First-principles data

At the r²SCAN+rVV10 level, Mg4Ga6Se13 in I-43m, no. 217 shows a magnetization M of 0.00 Bohr magnetons per atom.

At the HSE06 level, Cs4BeGa3Ti3O12(AsO4) in P1, no. 1 shows a calculated electronic band gap of 5.46 eV.